Simulation summary

With r2SCAN molecular dynamics, we obtain for one impact of a neutral 25 eV Ar atom on Si-CH3-capped amorphous SiO2 with 4.1 groups per nm² (impinging normally, impact parameters 1.54 Å (O, 3.2 Å below the top) and 1.40 Å (O, 5.8 Å below the top), slab 0 K, depth below the host's uppermost atom, negative if above) (remark: the total energy wasn't well conserved; one trajectory, not a mean; a learned potential made the glass) an increase in potential energy at t = 36.7 fs of 1.28 eV, an increase in potential energy at t = 42.9 fs of 3.43 eV, an increase in potential energy at t = 72.2 fs of 14.65 eV, an increase in potential energy at t = 106.7 fs of 13.19 eV, an increase in potential energy at t = 243.2 fs of 6.93 eV and an increase in potential energy at t = 340.7 fs of 5.19 eV.

With RPBE, we obtain for zinc at the coincidence-lattice interface of copper (111) with the oxygen-terminated (0001) face of α-quartz SiO2 (area per solute 0.66 nm², supercell with 4:1 surface cells, rotation angle 0°, in-plane strains in SiO2 of 2.8% and 2.8%) (remark: not checked against measurements; an idealized interface, with no sites tried inside the SiO2) a min E_seg vs. substitutional solute in bulk Cu (E_seg < 0: segregation favored) of -0.14 eV.

With DFT (PBEsol), we obtain for the band of the antisymmetric deformation of SiH3 bonded to Si (2 modes per cell) at the reacting site after the step Si2H6(g) → Si2H5* + H* (at the two atoms of one dimer (bare Si and bare Si)) on clean 2×1-reconstructed Si0.5Ge0.5(001) surface (in-plane cell area of 2.5 nm²) (remark: not checked against measurements; the product may have lower forms; rough, from few k-points) a per-cell infrared absorption intensity summed over x and y in the surface plane of 44 km/mol.

Calculations on the reaction HCOOH* + Br* → HCOO* + HBr* on Mo(321) precovered with 6.3 Br per nm² (in-plane cell area 1.11 nm²) with harmonic transition-state theory on r2SCAN+rVV10//rev-vdW-DF2 (remark: the same calculation in rev-vdW-DF2 missed its lab check on clean surfaces' barriers; the layer rearranges into a higher form than its reference, and a lower one may exist) yield a log10 of the forward rate coefficient in s⁻¹ per surface site at 200 °C, for unit coverages of the reactants of 0.8, a log10 of the forward rate coefficient in s⁻¹ per surface site at 300 °C, for unit coverages of the reactants of 3.0, a log10 of the forward rate coefficient in s⁻¹ per surface site at 400 °C, for unit coverages of the reactants of 4.6 and a common logarithm of the rate constant of the back reaction in s⁻¹ per site, at 300 °C and unit coverages of 10.8.

With optB88-vdW//rev-vdW-DF2, we obtain for the reaction Mo(N(CH3)2)4(g) + 2 SiH3CH3(g) → MoSi2(s) + 4 CH3NCH2(g) + 4 H2(g) + 2 CH4(g) (remark: this method missed its lab check, putting depositions too far uphill) an E_elec(products) − E_elec(reactants) of 1.50 eV, a reaction free energy at 200 °C with each gas at 1 bar of -3.48 eV, a reaction free energy at 300 °C with each gas at 1 bar of -4.38 eV and a reaction free energy at 400 °C with each gas at 1 bar of -5.28 eV.

Calculations on the reaction Ni(CH2CHCH2)(Cp)* → Ni(CH2CHCH)(Cp)* + H* on Ni/Si-terminated NiSi(111) precovered with 5.2 Cl per nm² (in-plane cell area 1.16 nm²) with RPBE//rev-vdW-DF2 (remark: the layer rearranges into a higher form than its reference, and a lower one may exist; the search may have missed a lower arrangement of the layer; the barrier may be too low, as DFT didn't follow the whole path; any barrier to entering the layer is left out) yield an apparent activation energy relative to the gas-phase reactant of 1.72 eV.

Calculations on an osmium-on-titanium substitution (Os_Ti) in tetragonal strontium titanate (+2 charge state, S = 1, near-C1 symmetry) with DD-PBE0 on HSE06 geometries (remark: some of the distortion may be the host's own) yield a total spin population on the O atoms of 0.73 electrons, a total spin population on the Os atoms of 1.21 electrons, a total spin population on the Sr atoms of 0.02 electrons and a total spin population on the Ti atoms of 0.04 electrons.

Calculations on a carbon-on-silicon substitution (C_Si) in β-silicon nitride in P6_3/m, #176 (N↑ − N↓ equivalent to 0 μB at q = 0 and 1 μB at q = -1) with r2SCAN + one-dimensional multiphonon theory with HSE06 coupling (remark: one charge is never the lowest (negative U); from an extrapolated curve; such values missed their lab check badly, and real capture can be far faster) yield a σ_n(T = 300 K) for direct multiphonon capture of an electron at a defect of charge 0 of 5.1e-15 cm².

Calculations on adsorbed HCOOH splitting into adsorbed HCO and OH on Ir(111) predosed with 1.9 (EtCp) per nm² (in-plane cell area 1.61 nm²) with rev-vdW-DF2 (remark: this method missed its lab check on clean surfaces' barriers; any barrier to entering the layer is left out) yield an apparent activation energy relative to the gas-phase reactant of -0.31 eV.

Calculations on an Al atom (bonded to 5 O at 1.78 to 1.93 Å; 4.7 Å from the defect's centre; 1.1 Å into the amorphous Al2O3 from the interface) at an O vacancy with added N (charge +5; 1.9 Å into the amorphous InGaZnO4 from the interface) in a stack of amorphous Al2O3 on amorphous InGaZnO4 with HSE06 ΔSCF (remark: atoms' shifts narrowly missed their lab check; one small model of the interface; includes a wider rearrangement of the stack; an unsure alignment; atoms move off their sites; the passivant doesn't stay bonded at the defect; the frozen core made Al's shifts 12% off in test molecules) yield a core-level shift (CLS) of Al 2p from its mean binding energy inside the pristine (defect-free) amorphous Al2O3 of 0.79 eV.

Calculations on the fourth transition state in the aqueous cleavage of the Si-N bond of Si(OH)3-NHSiH3 (a cluster model of silicon nitride) by F⁻ (6 further explicit waters, etchant at 1 mol/L, associative path; at this point: Si-N breaks) with ωB97M-V/SMD//B3LYP-D4 yield a Si–N(leaving group) Wiberg bond index of 0.22, a charge of the central Si in Knizia's intrinsic atomic orbital scheme of 1.87 e and a net atomic charge of the leaving N from IAO population analysis of -0.96 e.

With DFT (r2SCAN), we obtain for a Zn atom (bonded to 3 O and 1 H; to 4 O without the defect; 1.67 Å from the defect) at an O vacancy holding two H (charge +2; as one H on metal and a hydroxyl; the missing O was bonded to 1 Ga and 3 Zn; nearest metals Zn at 1.9 Å, Zn at 2.0 Å, Zn at 2.3 Å, Ga at 3.1 Å and Zn at 3.4 Å) in In-Ga-Zn oxide (amorphous, 2:1:3 metal atomic ratio) (remark: not checked against measurements; a learned potential made the glass; without the cell's charged background, about 0.2 eV higher per unit of positive charge; with the core hole its sign may differ) an initial-state Zn 1s core-level shift (CLS) from the mean Zn binding energy in the defect-free film of 0.44 eV and a Zn 1s binding energy shift without final-state effects, relative to the same atom in the absence of the defect of 0.51 eV.